DFT results

MACE-MPA-0 (machine-learned potential) predicts that Cu₄SmLaMg₂ [P6̄m2] (uniaxial [0001] strain of +1%) has an atomic volume of 20.6 Å³/atom.
PET-OMat-S (machine-learned potential) predicts that Al₃Ni₂CoRu₂ [R3m] (uniaxial [11̄00] strain of +1%) has an atomic volume of 12.6 Å³/atom.
hybrid DFT (HSE06) gives Hf₃Y₄ [I4/mmm] an atomic volume of 28.5 Å³/atom.
TPSS gives ZrHfC₂ [P4/mmm] an atomic volume of 12.8 Å³/atom.
hybrid DFT (HSE06) gives Pd₂LaSb [Fm3̄m] an atomic volume of 21.3 Å³/atom.
hybrid DFT (HSE06) predicts that Bi₂O₂S [Pnnm] has an atomic volume of 17.8 Å³/atom.
DFT-PBEsol predicts that Co₈WNb₂Ta [P3m1] has an atomic volume of 12.1 Å³/atom.
DFT-PBEsol gives Ge₃ZnS₄ [R3̄m] an atomic volume of 18.2 Å³/atom.